Task: estimate the PBEsol result for HfGaAl (space group P4/nmm).
Answer: formation energy from the elements -0.43 eV/atom

Q: What does r²SCAN+SOC give for the (11-20) face of MgYPt2Si2 (space group P-3m1) (10.5 Å slab)?
A: The specific surface energy is 1.53 J/m^2.